Within PBEsol, Ge2 Hf3 Nb3 Si1 [P-62m] (remark: doubtful: two programs disagree under PBEsol) is found to have an extinction coefficient at 589 nm of 3.523.
Within PBEsol, B4 Mn1 [Pnnm] (uniaxial [100] strain of +2.25%) (remark: doubtful: two programs disagree under PBEsol) is found to have an extinction coefficient at 589 nm of 1.245.
Within r2SCAN, YLuN2 [P-3m1] (at 8 GPa) (remark: doubtful) is found to have an extinction coefficient at 589 nm of 0.825.
Ag3 Cu1 S2 [I41/a] (under biaxial strain of +1.6% in the (001) plane, other dimensions fixed) was studied in PBEsol (remark: doubtful), where its extinction coefficient at 589 nm equals 1.278.
Si1 W2 [P-31m] ((0001)-plane biaxial strain: +2%) was studied in PBEsol (remark: doubtful: two programs disagree under PBEsol), where its extinction coefficient at 589 nm equals 2.445.
Within CAM-B3LYP, Lu2 S3 [Pnma] (remark: doubtful) is found to have an extinction coefficient at 589 nm of 0.000.
Within PBEsol, Hf6AlGa [P-6m2] (remark: doubtful: two programs disagree under PBEsol) is found to have an extinction coefficient at 589 nm of 3.196.
Within r2SCAN, In2MoWN6 [R3] (remark: doubtful: two programs disagree under PBEsol) is found to have an extinction coefficient at 589 nm of 0.244.
When unstrained O1 Zn1 (zincite, P63mc) is measured, the refractive index is 2.013 (at 589 nm). Within DD-RSH-CAM, O1 Zn1 [F-43m] (+3.38% [110]/[001] shear strain) is found to have an extinction coefficient at 589 nm of 0.000, a refractive index at 193 nm of 1.881 and an extinction coefficient at 193 nm of 0.427.
Al1 As8 Ga3 In4 [P-4m2] (lattice fixed to that of In4Ga3AlSb8) was studied in PBEsol (remark: doubtful), where its extinction coefficient at 589 nm equals 1.995 and its refractive index at 193 nm equals 0.820.
CoV2Si2 [P4/mbm] was studied in r2SCAN (remark: doubtful: two programs disagree under PBEsol), where its extinction coefficient at 589 nm equals 3.067.
Within evGW@r²SCAN, Cs3 F1 S1 [Pm-3m] is found to have an extinction coefficient at 589 nm of 0.000.
pyrite-type PdS2 [Pa-3] (at 4 GPa) was studied in PBEsol (remark: doubtful: two programs disagree under PBEsol), where its extinction coefficient at 589 nm equals 1.275.
Within PBEsol, B2 TiPt [Pm-3m] is found to have an extinction coefficient at 589 nm of 1.792.
Ag4C4N4Te3S [Pm] (+4.5% biaxial strain in the (001) plane, other dimensions held) was studied in GW (G0W0 from HSE06) (remark: doubtful), where its extinction coefficient at 589 nm equals 0.000.
Al1 Ga1 V4 [Cmmm] was studied in r2SCAN (remark: doubtful: two programs disagree under PBEsol), where its extinction coefficient at 589 nm equals 2.817.
Within PBEsol, B1 Ta2 [I4/mcm] ((001)-plane biaxial strain: +4.5%) (remark: doubtful: two programs disagree under PBEsol) is found to have an extinction coefficient at 589 nm of 2.585.
In3Ga5As7Sb [Pm] was studied in r2SCAN (remark: doubtful), where its extinction coefficient at 589 nm equals 0.940.
Within mBJ, Cd3 Mg1 Se2 Te2 [Cmm2] (remark: doubtful) is found to have an extinction coefficient at 589 nm of 0.056.
Within PBEsol, Li4CdN2 [C2/m] (+2.4% biaxial strain in the (0001) plane, other dimensions held) (remark: doubtful) is found to have an extinction coefficient at 589 nm of 0.703.
Ca1 F6 Re1 [R-3] (uniaxial [0001] strain of -0.8%) was studied in B1WC, where its extinction coefficient at 589 nm equals 0.000.
Within r²SCAN+rVV10, As4 S3 Se2 [C2/c] (uniaxial [100] strain of -3.6%) (remark: doubtful) is found to have an extinction coefficient at 589 nm of 0.930.
In3PAsSb [Pm] (-2.4% uniaxial strain along [100]) was studied in B1WC (remark: doubtful), where its extinction coefficient at 589 nm equals 0.639.
Co1 H4 K2 O10 Te2 [P-1] was studied in PBEsol, where its extinction coefficient at 589 nm equals 0.277 and its refractive index at 193 nm equals 2.019.